We ran DFT-r2SCAN on Cd2ZnSe3 [Imm2] and found that its ΔH_f is -0.79 eV per atom.
When Pr2MgIr2 [Immm] is calculated with DFT-r2SCAN, the ΔH_f is -0.64 eV per atom.
When CuMg31O32 [P4/mmm] is calculated with r2SCAN0, the ΔH_f is -2.94 eV per atom.
We ran DFT-HSE06 on CaTiO3 [Amm2] and found that its ΔH_f is -3.25 eV per atom. Experiment gives CaTiO3 (Pnma) a formation enthalpy of -3.4409 eV/atom (298 K).
We ran r2SCAN+U on Cu16FeIn7O32 [C2] and found that its ΔH_f is -1.10 eV per atom.
We ran r2SCAN+rVV10 on gamma-brass Ag5Cd8 and found that its ΔH_f is -0.07 eV per atom. Measurements on Ag5Cd8 (I-43m) find a formation enthalpy of -76.1 kJ/mol (298 K).
When Zr3Se [P42/n] is calculated with DFT-r2SCAN, the ΔH_f is -0.79 eV per atom.
When Co8Ni23Ag [P4/mmm] is calculated with DFT-r2SCAN, the ΔH_f is 0.06 eV per atom.
We ran DFT-r2SCAN on MgHg3S4 [I-42m] and found that its ΔH_f is -0.56 eV per atom.
When Ti15SiO32 [P1] is calculated with DFT-r2SCAN, the ΔH_f is -3.24 eV per atom.
We ran DFT-r2SCAN on Cs2TiW3O12 [R-3m] and found that its ΔH_f is -2.56 eV per atom.
When Ti3Al3C5 [P63/mmc] is calculated with DFT-r2SCAN, the ΔH_f is -0.59 eV per atom.
When MgZr4N5 [I4/m] is calculated with DFT-r2SCAN, the ΔH_f is -1.83 eV per atom.
When CuCrTeO6 [Pnn2] is calculated with r2SCAN+U, the ΔH_f is -1.35 eV per atom.
When Ti2PtSi2 [P4/mbm] is calculated with DFT-r2SCAN, the ΔH_f is -0.94 eV per atom.
We ran PBE0 on NiAl7W12O48 [P1] and found that its ΔH_f is -2.35 eV per atom.